[DFT-PBE] BaSr3S4 (Pm-3m): volume = 29.5 Å3/atom
[DFT (LDA)] (11-20) ordered In0.5Al0.5As0.5Sb0.5 surface (R3m), 7.8 Å slab: E_vac − EF = 4.17 eV